First-principles data

RbCl2 (I4/mmm) (on the lattice of CsCl2) was studied in DFT-PBEsol (remark: without LO-TO splitting), where its highest-frequency Γ mode without LO–TO splitting equals 366 1/cm.
Within DFT-r2SCAN, Sc₂S₃ (No. 167) (+1.6% biaxial strain in (112̄0), no Poisson relaxation) (remark: without LO-TO splitting) is found to have a highest-frequency Γ mode without LO–TO splitting of 334 1/cm.